Computed values

At the r²SCAN level, the F_O-F_O complex in corundum (Al2O3) (charge -2, atom: F with 3 Al at 1.77 to 2.31 Å, 1 F at 2.13 Å and 3 O at 2.18 to 2.27 Å, part of the defect) (remark: the vacancy's electrons may be shared out unevenly) shows a ground-state Bader charge of F of -0.93 e. According to r2SCAN on r2SCAN+rVV10 geometries, an F atom (in C2F3O; bonded to C; one of 3 alike) of reacted CF3COOH (split into OH (on Si) and C2F3O (on Ni and Si)) on bare, unpassivated NiSi(010) (space group No. 62, Pnma setting, b shortest) (surface concentration Γ = 0.89 nm⁻²) (remark: the thin slab distorts; the surface is metastable, as it has a lower form; other products may be lower) has a Bader charge on F in the ground state of -0.67 e, a Bader charge of F with the core hole (hole charge included) of 0.05 e, an adsorbate Bader electron gain in the core-hole state (overstates charge transfer) of 0.51 and a spread of initial-state F 1s binding-energy shifts over like sites (maximum minus minimum) of 0.24 eV. At the r²SCAN level, an additional F atom in a-Ti35Al15N50 (in one cell, at the most stable site, with nearby atoms Al 1.81, Ti 2.05, N 2.52 Å away) (remark: a most stable site has a host atom moved to another place, and a lower one may have been missed; a learned potential made the glass) shows an atoms-in-molecules (AIM) net charge on the F atom of -0.90 e, an estimated fluorine partial volume v_F of 9.6 Å3, a change in the cell's magnetic moment on adding F of 0.06 μB and a largest displacement of any host atom (here N) of 2.30 angstrom. According to r2SCAN on r2SCAN+rVV10 geometries, an F atom (bonded to Si of the surface) of reacted NF3 (split into CH3F2N (with CH3 from the slab, with no bond to the surface) and F (on Si)) on α-cristobalite SiO2(101) with a surface Si–CH3 density of 4.9 nm⁻² (surface concentration Γ = 0.61 nm⁻²) (remark: other products may be lower) has a Bader charge on F in the ground state of -0.85 e, a Bader charge of F with the core hole (hole charge included) of -0.02 e and an adsorbate Bader electron gain in the core-hole state (overstates charge transfer) of 0.17. At the r²SCAN level, the F_O-S_O complex in wurtzite OZn (charge +1, atom: F with 4 Zn at 2.16 to 2.17 Å, part of the defect) shows a ground-state Bader charge of F of -0.80 e. According to r2SCAN on r2SCAN+rVV10 geometries, an F atom (bonded to C; one of 3 alike) of intact adsorbed CF3COOH on Ru(0001), with a quarter layer of O in hcp hollows (2×2) (coverage 0.99 per nm²) (remark: a charge-transfer final state, so the main line may lie higher) has a Bader charge of F with the core hole (hole charge included) of 0.04 e and an adsorbate Bader electron gain in the core-hole state (overstates charge transfer) of 0.57. According to r2SCAN on r2SCAN+rVV10 geometries, a surface F atom (bonded to Hf, and to Hf of the adsorbate; 0.1 Å below the adsorbate-free surface's top heavy atom) beside intact adsorbed HfCl4 on fluorinated m-HfO2(-111) slab with 18.3 F atoms per nm² of surface (surface concentration Γ = 0.76 nm⁻²) (remark: the surface is metastable, as it has a lower form; partly dissociated, with a bond stretched by over 18%; a bond of the surface opens) has a Bader charge on F in the ground state of -0.74 e and a Bader charge of F with the core hole (hole charge included) of -0.01 e. According to r²SCAN, fluorine trapped by the titanium vacancy in AlN2Ti (I41/amd, #141) (F next to 2 Ti and 5 N and 1 Al, one Al atom moved from its own site to a site of Ti) has a QTAIM atomic charge q(F) of -0.73 e and a F Bader volume of 8.8 Å3. At the r2SCAN on r2SCAN+rVV10 geometries level, an F atom (bonded to C, and to Ti of the surface; F-C 1.57 Å, F-surface Ti 2.10 Å; one of 2 alike) of intact adsorbed hexafluorobutadiene on clean C54-TiSi2(001) (surface concentration Γ = 0.64 nm⁻²) (remark: the thin slab distorts; the surface is metastable, as it has a lower form; at best metastable, as a reacted form is lower) shows a Bader charge on F in the ground state of -0.63 e, a Bader charge of F with the core hole (hole charge included) of -0.02 e, an adsorbate Bader electron gain in the core-hole state (overstates charge transfer) of 0.83 and a spread of initial-state F 1s binding-energy shifts over like sites (maximum minus minimum) of 0.38 eV. According to r2SCAN on r2SCAN+rVV10 geometries, an F atom (bonded to W, and to Ga of the surface) of intact adsorbed WF6 on bare a-InGaZnO4 surface (surface concentration Γ = 0.86 nm⁻²) (remark: one small patch, and a learned potential made the glass; partly dissociated, with a bond stretched by over 18%; a bond of the surface opens) has a Bader charge on F in the ground state of -0.71 e, a Bader charge of F with the core hole (hole charge included) of 0.00 e and an adsorbate Bader electron gain in the core-hole state (overstates charge transfer) of 0.21. According to r²SCAN, the Cl_O-F_i complex in monoclinic O2Zr (P21/c, #14) (charge +2, on the O site with 3 Zr at 2.05 to 2.16 Å, atom: F with 3 Zr at 2.21 to 2.38 Å, 5 O at 2.42 to 2.66 Å and 1 Cl at 2.53 Å, part of the defect) has a ground-state Bader charge of F of -0.81 e. According to r2SCAN on r2SCAN+rVV10 geometries, an F atom (bonded to Mo, and to 2 Mo of the surface; one of 2 alike) of intact adsorbed MoF6 on Mo(110), with half a layer of O in threefold hollows (2×1) (coverage 0.89 per nm²) (remark: partly dissociated, with a bond stretched by over 18%; at best metastable, as a reacted form is lower; a bond of the surface opens) has a Bader charge on F in the ground state of -0.74 e, a Bader charge of F with the core hole (hole charge included) of -0.07 e, an adsorbate Bader electron gain in the core-hole state (overstates charge transfer) of 0.48 and a spread of initial-state F 1s binding-energy shifts over like sites (maximum minus minimum) of 0.26 eV.